[HSE] Sc3Te2Se (space group P-3m1), -3% uniaxial strain along [0001]: average volume per atom = 23 Å³ per atom